First-principles data

Calculations on the Sc_Al-Hf_Al complex in w-AlN (charge 0, spin 1/2, about C1 symmetry, nucleus: Al with 4 N at 1.86 to 1.92 Å, 3.05 Å from the atom with the most spin) with PBEsol on HSE06 geometries (remark: the isotropic part lacks core polarization) yield an isotropic hyperfine parameter a for ²⁷Al of 6.85 MHz and an axial part b of the aluminum-27 hyperfine interaction (A∥ = A_iso + 2b) of 4.84 MHz.
With HSE06 hybrid DFT, we obtain for Re_Al in alpha-Al2O3 (charge +2, spin 1, about C1 symmetry, nucleus: Al with 6 O at 1.84 to 1.96 Å, 3.33 Å from the atom with the most spin, the lower in axial coupling's size of 2 such) (remark: the isotropic part lacks core polarization) an isotropic hyperfine parameter a for ²⁷Al of 6.96 MHz and an axial part b of the aluminum-27 hyperfine interaction (A∥ = A_iso + 2b) of 1.01 MHz.